[HSE06] w-AlN, Ga–Li complex (Ga_Al–Li_Al), charge 0, spin 1, about Cs symmetry, nucleus: Al with 4 N at 1.86 to 1.89 Å, 1.89 Å from the atom with the most spin, mean of 2 alike (remark: the sign means little, as η is near 1): quadrupole coupling constant CQ(²⁷Al) = 3.88 MHz, electric field gradient asymmetry parameter = 0.99
[HSE06] corundum (Al₂O₃), Ga–Hf complex (Ga_Al–Hf_Al), charge 0, spin 1/2, about C3 symmetry, nucleus: Al with 6 O at 1.84 to 1.99 Å, 3.37 Å from the atom with the most spin, mean of 3 alike (remark: this charge is never the stable one): quadrupole coupling constant CQ(²⁷Al) = -3.05 MHz, electric field gradient asymmetry parameter = 0.86, site spin magnetisation (Voronoi-cell integration) = 0.001 electrons, integrated p spin density inside the atomic PAW sphere = 0.001 electrons